compound  symmetry  system  method  remark  result
Ba3SrTaNbO9  P3m1  -  BEEF-vdW  -  max. Γ phonon freq. (computed cell) 802.2 cm⁻¹
PtSSe  C2/m  +2.4% equibiaxial strain in (100)  PET-OMat-S+D3(BJ) (machine-learned potential)  -  softest optical mode frequency at q = 0 (negative if unstable) 97.42 cm⁻¹
SnWMoSe6  Cm  -  optB88-vdW  -  atomic volume 23.3 A^3/atom
Cs5HBr4  I4/m  -  PBEsol  -  ⟨ε∞⟩ 2.733; long-wavelength index of refraction (isotropic average) 1.653; refractive index difference ne − no -0.001
Sn5InNi2Sr2  Amm2  -  PBEsol  doubtful  formation energy referenced to the I4mm phases of SrNiSn3 and SrNiIn3 -12.49 meV atom⁻¹
GaCoFeV  F-43m  +0.8% equibiaxial strain in (001)  SevenNet-0 (machine-learned potential)  -  atomic volume 11.9 A^3/atom
RhK2O2F  P-3m1  -  r²SCAN  doubtful  conduction-band effective mass 4.15 mₑ
CuAg2Mg  I4/mmm  -1.2% equibiaxial strain in (110)  PBEsol  without LO-TO splitting  highest-frequency Γ mode without LO–TO splitting 277 cm⁻¹
YZn2Al3  P6/mmm  -  PBEsol  without LO-TO splitting  highest-frequency Γ mode without LO–TO splitting 413 cm⁻¹
LiAt  F-43m  -  PBEsol  -  calculated direct gap Eg,dir 3.105 eV
RhTa5  P4/mmm  -1% equibiaxial strain in (001)  HSE06  -  average DOS within approximately ±0.2 eV of the Fermi level 0.614 states/eV per atom; strain energy per atom 3.020 meV atom⁻¹; mean in-plane stress (negative in compression) -2.962 GPa
Pt2Te2ClF3  P1  -  LDA  -  atomic volume 18.7 A^3/atom
GeZr2S3Se3  P3m1  -  HISS  -  calculated band gap 0.86 eV
Al2Te5  Cmc21  +2% equibiaxial strain in (001), other strain components zero  GLLB-SC  -  calculated direct gap Eg,dir 2.036 eV
ZnAu2Al3  P4/mmm  -  HSE06  -  calculated band gap 0.00 eV
Li3Te2  P4mm  -  PBEsol  without LO-TO splitting  highest-frequency Γ mode without LO–TO splitting 386 cm⁻¹
InPt2Ba  R-3m  -  MS1  -  atomic volume 26.0 A^3/atom
Ni2ZrP2  I4/mmm  -  BEEF-vdW  -  average DOS within approximately ±0.2 eV of the Fermi level 0.413 states/eV per atom
BiPtTe  Pmn21  -  MACE-MPA-0 (machine-learned potential)  -  softest optical mode frequency at q = 0 (negative if unstable) 43.94 cm⁻¹
TaInBa2O6  Fm-3m  -  HSE06  -  atomic volume 14.2 A^3/atom
cubic Ca2Si  -  -  PBEsol on HSE06 bands with spin–orbit coupling  -  orientation-averaged electron mobility at room temperature 150.5 cm²/(V s); longitudinal electron mobility (parallel to stress, 300 K) 150.5 cm²/(V s); average electron mobility perpendicular to the stress at room temperature 150.5 cm²/(V s)
PtSrP  P-6m2  -  mBEEF  -  ΔEf -1.17 eV per atom
Cu4ScY3Si4  C2/m  -  PBEsol  -  ΔEf -0.70 eV per atom
TaNi2In  Fm-3m  -  r²SCAN+rVV10  -  ΔEf -0.21 eV per atom